Calculated properties

| compound | space group | case | method | remark | substitution energy [eV] |
|---|---|---|---|---|---|
| Pt₂Al₃ | No. 164 | Mo_Pt, 1 in 18 | rev-vdW-DF2 | doubtful: it includes the strain energy of another functional's geometry | 3.63 |
| Ga₇NP₃As₃ | No. 8 | Si_P (site 2 of 3), 1 in 9 | HSE | doubtful: the cells may differ in a second way, such as a distortion that only some of them made, so their differences needn't come from the stated change | 0.98 |
| WMo3S6Te2 | P3m1 | Fe substituting for Mo (site 1 of 3), 1 in 9 | r2SCAN+rVV10 | - | 3.37 |
| Sc2Cu2Zn | P4/mbm | Ag substituting for Zn, 1 in 6 | PET-OMat-S (machine-learned potential) | - | 0.08 |
| Mg₆Ga₅N | No. 167 | Si_Ga (10-fold site), 1 in 10 | SOGGA | doubtful: it includes the strain energy of another functional's geometry | 0.49 |
| CaTiGeO₅ | No. 15 | vanadium substituting for Ti, 1 in 4 | r²SCAN | - | 2.08 |
| In₄Au₃SnBi | No. 156 | Pb_In (site 2 of 4), 1 in 16 | LDA | doubtful: it includes the strain energy of another functional's geometry | 0.34 |
| HfSnTe₄ | No. 36 | Se_Te (site 4 of 4), 1 in 24 | r2SCAN+D3(BJ) | - | -0.39 |
| PtIn₅ | No. 69 | Sn_In (site 2 of 3), 1 in 20 | OFR2 | doubtful: it includes the strain energy of another functional's geometry | 0.33 |
| Mn5Si3-type pentatitanium trisilicide | - | C_Si, 1 in 12 | r²SCAN | - | 1.84 |
| SnGe4 | C2/m | In substituting for Sn, 1 in 6 | PET-OMAD-S (machine-learned potential) | - | 0.07 |
| K₂TlInO₄ | No. 10 | Zn_In, 1 in 4 | SevenNet-l3i5+D3(BJ) (machine-learned potential) | - | 1.60 |